First-principles data

compound, space group, system, theory, remark, result
SiHBr(a) → SiBr(a) + H(a) on the Si-terminated (10-12) face of NbSi2, -, -, harmonic transition-state theory on RPBE//rev-vdW-DF2, -, "log10 of the forward rate constant in s⁻¹ at 200 °C 13.0; log10 of the forward rate constant in s⁻¹ at 300 °C 13.1; log10 of the forward rate constant in s⁻¹ at 400 °C 13.1; log10 kb (s⁻¹ per site, unit coverages) at 300 °C 9.3"
lutetium monosilicide, Cmcm, 0.2 at.% Si-rich, r2SCAN + dilute-defect thermodynamics, this method missed its lab check on diffusion in compounds, "effective activation energy for Lu vacancy-mediated diffusion along the a axis at 300 °C (formation + migration) 2.95 eV; Ea = E_f + Em for diffusion along [100] mediated by Lu antisite-vacancy pairs at 300 °C, effective value 13.02 eV; Ea,eff(Lu_i, ∥a, 300 °C), formation plus migration 9.10 eV; Ea,eff(Si_i, ∥a, 300 °C), formation plus migration 3.43 eV"
dissociation of adsorbed CH2CHCHCH2O into adsorbed CH2CHCHCHO and H on Rh(211), -, -, harmonic transition-state theory on r2SCAN+rVV10//rev-vdW-DF2, the same calculation in rev-vdW-DF2 missed its lab check on barriers; the slab's lower magnetic state isn't used, "log10 of the forward rate constant in s⁻¹ at 200 °C 9.6; log10 of the forward rate constant in s⁻¹ at 300 °C 10.2; log10 of the forward rate constant in s⁻¹ at 400 °C 10.6; log10 kb (s⁻¹ per site, unit coverages) at 300 °C 1.0"
alpha-quartz silica, P3221, "complex formed by the H interstitial and O-site N (H(i)–N(O)), charge -1, spin 1/2, about C1 symmetry, nucleus: Si with 4 O at 1.59 to 1.62 Å, 3.85 Å from the atom with the most spin", hybrid DFT (HSE06), this charge is never the stable one; the isotropic part lacks core polarization, ²⁹Si isotropic hf coupling (Axx + Ayy + Azz)/3 -54.4 MHz; axial component b of the ²⁹Si hyperfine tensor (A∥ = a + 2b) -2.23 MHz
the reaction CH2C(C)CO* → CH2CC* + CO* on Ru(10-15), -, -, rev-vdW-DF2, this method missed its lab check, "forward barrier Ea,fwd, referenced to the adsorbed reactant 0.16 eV"
gas-phase dissociation TiMeF2 → TiMeF + F, -, -, r2SCAN-D4//ωB97X-D3(BJ), not checked against measurements, "bond strength (BDE, 0 K) 6.53 eV"
the gas-phase oxidative addition Ir(C2H4)Cp + NH3 → IrH(C2H4)(NH2)Cp, -, -, PW6B95-D3(BJ)//ωB97X-D3(BJ), the same calculation in ωB97M-V missed its lab check on transition metals' reaction enthalpies, ΔH_rxn at 298 K -61.7 kJ/mol
WH2F3⁻(g) → WH2F2(g) + F⁻(g), -, -, ωB97M-V//ωB97X-D3(BJ), not checked against measurements; a ground state's spin is unsure; spin-contaminated, energy change on dissociation at 0 K 3.59 eV
non-crystalline SiBCN with 8 atom % H (represented by Si28B24N54C8H10), -, "reaction B-C + H2 → B-H + H-C of one molecule with one B-C bond, at one B–C bond (1.64 Å) chosen for its low-lying transition state, where the attacked B has 1 N and 2 C neighbors and the leaving C has 2 B and 2 Si, at 91°, 117° and 121° to the bond", rev-vdW-DF2 on r2SCAN+rVV10 geometries, the same calculation in r2SCAN+rVV10 missed its lab check on reaction energies; the glass is a bond-switching model; this glass's gap and easiest reactions may be those of defects, E(product) − E(empty glass) − E(free molecule) -0.93 eV
AlMe3 adsorbed on bare RuO2(110), -, "coverage 0.85 per nm², reacted: split into AlCH3 (on O and Ru) and C2H6 (unbound), 2 Al-C bonds opened and 1 C-C bond formed", rev-vdW-DF2, "the same calculation in r2SCAN+rVV10 missed its lab check; counts from the monomer, though the vapour can be largely dimers; other products may be lower", "reactive chemisorption energy, gas-phase reference (negative = exothermic) -4.16 eV"
ilmenite-type BaCeO3, -, stress-free, r2SCAN+rVV10, not checked against measurements; the ilmenite-type cell's phonons weren't tested, energy difference ΔE relative to the perovskite structure 411.6 meV per formula unit
the aqueous cleavage of the Ge-O bond of Ge(OH)F2-OGe(OH)3 (a cluster model of GeO2) by HF, -, "3 further explicit waters, etchant at 1 mol/L, associative path", ωB97M-V/SMD//B3LYP-D4, "this method missed its lab check; in ωB97M-V/SMD it lies below a neighboring minimum, so is no barrier from that side", "ΔG‡(TS1) vs. separated reactants (Ge–F formation + H transfer, 25 °C) 16.8 kJ/mol; Gibbs free energy of TS3 (H transfer) relative to the separated reactants at 25 °C -15.0 kJ/mol; relative Gibbs energy of TS4 (hydrogen transfer, 25 °C, separated reactants taken as zero) -7.7 kJ/mol"
the first transition state in the aqueous cleavage of the Si-H bond of Si(SiH3)(CH3)(OH)-H (a cluster model of silicon with carbon) by OH⁻, -, "3 further explicit waters, etchant at 1 mol/L, associative path; at this point: Si-O forms", B3LYP-D4/C-PCM, -, d(Si–H) for the bond to the leaving group 1.518 angstrom; abs(ν_imag) 135 cm⁻¹; Si···O distance for the bond being formed 2.385 angstrom; forming bond–leaving group bond angle 172 °
Ruddlesden-Popper Ca3Zr2O7, -, "(001) film at +2% biaxial strain, space group Cmc21, the ideal Ruddlesden-Popper cell's axes a ≤ b", DFT-LDA, the same calculation in r2SCAN+rVV10 missed its lab check; r2SCAN+rVV10 missed a lab check of how strain shifts anatase's soft mode, frequency of the soft mode polarized along a 179 cm⁻¹; soft TO mode frequency for E ∥ b 179 cm⁻¹; frequency of the c-polarised soft phonon 84 cm⁻¹; relative weight of the soft mode in the phonon part of the permittivity (E ∥ a) 0.19; b-axis soft-mode contribution normalized to the b-axis ionic dielectric constant 0.19; proportion of the ionic dielectric response along c arising from the soft phonon 0.21
freestanding 1T-PtS2 monolayer with one F adatom, -, -, hybrid DFT (HSE06), not checked against measurements, binding energy of the free neutral atom to the sheet (positive if bound) 1.50 eV
amorphous In-Zn-O with In:Zn = 1:3, -, "O atom (bonded to 1 In and 3 Zn; 3.13 Å from the defect) at an O vacancy (charge 0; the missing O was bonded to 2 In and 2 Zn; nearest metals In at 1.4 Å, Zn at 2.1 Å, In at 2.7 Å, Zn at 3.2 Å and Zn at 3.3 Å)", DFT (r2SCAN), not checked against measurements; a learned potential made the glass; includes a lasting rearrangement of the glass; with the core hole its sign may differ, "O 1s BE shift (initial state only) vs. mean O BE of the defect-free film -0.08 eV; O 1s BE shift (initial state only, same atom, defective minus pristine) -0.15 eV"
the reaction AlCl2* → AlCl* + Cl* on Al/Ni-terminated NiAl(110), -, -, r2SCAN+rVV10//rev-vdW-DF2, the same calculation in rev-vdW-DF2 missed its lab check; the saddle has no imaginary mode on a rigid slab, "forward barrier Ea,fwd, referenced to the adsorbed reactant 0.43 eV"
bare amorphous InGaZnO4, -, "surface Ga atom (bonded to 3 O, and to Co of the adsorbate; 1.9 Å below the adsorbate-free surface's top heavy atom) beside intact adsorbed CoCp(CO)2, coverage 0.86 per nm²", PBEsol ΔSCF on r2SCAN+rVV10 geometries, "its lab check passed, but had no case like this; one small patch, and a learned potential made the glass; its calibration, in a metal, may not carry over; a bond of the surface opens", Ga 2p3/2 core-electron binding energy (CEBE) from the adsorbate-free substrate's vacuum level on a scale anchored to one measured line 1122.38 eV
bimolecular gas-phase exchange TaI5 + AlCl3 → TaClI4 + AlCl2I, -, -, PBE0-D3(BJ)//ωB97X-D3(BJ), not checked against measurements, ΔH_rxn at 298 K -3.8 kJ/mol
AlBr2I(a) → AlBr2(a) + I(a) on the Al-terminated (110) face of Al3Ta, -, -, optB88-vdW//rev-vdW-DF2, this method puts whole depositions too far uphill, reaction energy with each species adsorbed separately 0.28 eV
clean (110) surface of molybdenum, -, "reaction Ru(tmm)(CO)3 → Ru(tmm)(CO)2* + CO* (Ru(tmm)(CO)3 = tricarbonyl(trimethylenemethane)ruthenium) at a full inhibitor layer of bis(dimethylamino)dimethylsilane (bound by SiMe2(NMe2)2 → SiC6H17N2* + ½ H2; 2.0 per nm²), 1.54 nm² periodic slab model", rev-vdW-DF2//r2SCAN+rVV10, "not checked against measurements; the inhibitors move aside, over an unknown barrier", energy change of reaction from isolated reactants to adsorbed products -2.28 eV
alpha-alumina, -, "Al-site Pd (Pd(Al)), spin state with total moment 0 μB for defect charge +1 and 1 μB for defect charge 0", HISS, this method missed its lab check, (+/0) level relative to the valence band maximum 3.29 eV; (+/0) level's depth below the conduction band minimum 6.16 eV
vacuum-separated HfO2 (101) slab containing 5 cation planes and constructed from the tetragonal structure (space group P42/nmc), -, "indexed with a = 3.6 Å, b = 3.6 Å, c = 5.2 Å, no adsorbates", one-shot HSE06 on r2SCAN+rVV10 orbitals and geometries, not checked against measurements; it may have no barrier to the lower form; only metastable; the k-mesh can miss a band edge, IP (average of both sides) 7.91 eV; electron affinity E_vac − EC (avg. of both sides) 1.91 eV; calculated VBM–CBM gap (counting any surface states) 6.00 eV
monoclinic ZrO2, P21/c, "N on O's site, charge -1, at a 4-fold site of O, C1 symmetry", RPBE at r2SCAN's lattice, -, "interatomic distance d_N–Zr from the defect N, averaged over 4 adjacent Zr atoms 2.152 angstrom"
gas-phase dissociative electron attachment e⁻ + InMe3(C2H4) → InMe2(C2H4) + CH3⁻, -, -, CCSD(T)//ωB97X-D3(BJ), not checked against measurements, 0 K thermochemical threshold energy 2.68 eV
the reaction Mo(NH2)F2* → Mo(HF)(NH)F* on Mo/N-terminated β-Mo2N(001), -, -, optB88-vdW//rev-vdW-DF2, this method puts whole depositions too far uphill, reaction energy with each species adsorbed separately 1.35 eV
HF-induced splitting of the Si–N bond in a water-solvated silicon nitride cluster (SiH(OH)2-NHSiH3), -, "3 additional explicit waters, etchant concentration 1 mol/L, associative mechanism, alternative to the lowest-energy path located", r2SCAN-D4/SMD//B3LYP-D4, this method missed its lab check; ωB97M-V's Si-N barriers are far below those from measured etch rates, "ΔG‡(25 °C, largest rise from reactants or any earlier minimum) 52.9 kJ/mol"
a Si dangling bond (backed by three O) near the interface of SiO2 on the polar faces of 4H-SiC, -, "4.6 Å into the amorphous SiO2 from interface 1, the Si face, (0001), of 4H-SiC against SiO2, total charge 0, reaction: Si• + HF → Si-F + H", r2SCAN+rVV10, "one path at one site in one model; the released atom ends up bonded, not free; an end point may not be fully relaxed; more than one step, with one saddle converged; not checked against measurements", "transition-state energy, ETS, with the bare neutral dangling bond and HF in the gas phase as the energy zero 0.47 eV"
clean Si(100)-p(2×2) surface with asymmetric dimers, -, "surface Si atom (bonded to 3 Si, and to O of the adsorbate; 0.4 Å below the adsorbate-free surface's top heavy atom) beside intact adsorbed acetic acid, surface coverage 0.85 nm⁻²", PBEsol ΔSCF on r2SCAN+rVV10 geometries, -, Si 2p3/2 core-electron binding energy (CEBE) from the adsorbate-free substrate's vacuum level on a scale anchored to one measured line 104.71 eV; binding energy offset of the silicon 2p3/2 photoemission peak from the substrate's own peak 0.37 eV
gas-phase electron-impact dissociative ionization Mo(O2CH) + e⁻ → Mo⁺ + O2CH + 2e⁻, -, -, CCSD(T)//ωB97X-D3(BJ), not checked against measurements, 0 K thermochemical threshold energy 10.89 eV
reaction CH3NH* → CH3* + NH* on Si/Ti-terminated C54-TiSi2(131) (axes a < b < c), -, -, harmonic transition-state theory on optB88-vdW//rev-vdW-DF2, the same calculation in rev-vdW-DF2 missed its lab check on barriers, "log10 of the forward rate constant in s⁻¹ at 200 °C 0.8; log10 of the forward rate constant in s⁻¹ at 300 °C 3.0; log10 of the forward rate constant in s⁻¹ at 400 °C 4.5; log10 kb (s⁻¹ per site, unit coverages) at 300 °C -5.8"
HF-induced Si–Si bond scission in the silicon model cluster SiH(SiH3)2–SiH3 in the aqueous phase, -, "3 additional explicit waters, etchant concentration 1 mol/L, associative mechanism, alternative to the lowest-energy path located", PBE0-D3(BJ)/SMD//B3LYP-D4, this method missed its lab check, "ΔG‡(25 °C, largest rise from reactants or any earlier minimum) 125.5 kJ/mol"